Computed values

Compound & System & Functional & Remark & Isotropic hyperfine parameter a(⁶⁹Ga) [MHz] & Dipolar hyperfine coupling T(⁶⁹Ga) (A∥ = A$_{iso}$ + 2T) [MHz] \\
\hline
GaN (gallium nitride) & manganese–vacancy defect pair (Mn$_{\mathrm{Ga}}$–V$_{\mathrm{Ga}}$), charge -2, spin 3/2, about Cs symmetry, nucleus: Ga with 4 N at 1.94 to 1.95 Å, 3.2 Å from the atom with the most spin, mean of 2 alike, the lower in isotropic coupling's size of 2 such & r²SCAN on HSE06 geometries & may be spin-contaminated; the isotropic part lacks core polarization; in a test radical the isotropic part was over 25% off the all-electron value & 15.1 & 0.93 \\
monoclinic gallium(III) oxide & technetium at the gallium position, charge +1, spin 3/2, on the Ga site with 6 O at a mean 2.00 Å, about Cs symmetry, nucleus: Ga with 4 O at 1.82 to 1.89 Å, 3.45 Å from the atom with the most spin, mean of 2 alike & DD-PBE0 on HSE06 geometries & the isotropic part lacks core polarization & 9.33 & 0.83 \\